Computed values

Task: estimate the PET-OMat-S (machine-learned potential) result for Pb4Au4YLa3 [C2/m].
Answer: bulk modulus 58 GPa